{"formula": "magnesium germanium nitride", "sg": "P3m1, #156", "case": "-1% uniaxial strain parallel to [0001]", "xc": "PBEsol on HSE06 bands + spin-orbit coupling", "isotropic average of the electron mobility at T = 300 K [cm2/V·s]": 619.0, "μn (∥ stress, 300 K) [cm2/V·s]": 510.9, "average μe perpendicular to the stress direction at T = 300 K [cm2/V·s]": 673.0}
{"formula": "Pd₃Cu₂Ge", "sg": "Cmmm, #65", "xc": "MACE-MPA-0 (machine-learned potential)", "formation energy from the elements [eV atom⁻¹]": -0.29}
{"formula": "Rh₃Pd₃Zn₃InGa₂", "sg": "Cmm2, #35", "xc": "LDA", "remark": "doubtful: it includes the strain energy of another functional's geometry", "enthalpy of mixing ΔH_mix from the P4mm end members RhPdZnGa and RhPdZnIn [meV per atom]": 18.52}
{"formula": "TiAg₃", "sg": "P6₃/mmc, #194", "case": "+2% biaxial strain parallel to (0001), zero out-of-plane strain", "xc": "EAM (force field)", "minimum optical phonon frequency ω_min at the Γ point (imaginary modes negative) [cm-1]": 61.04}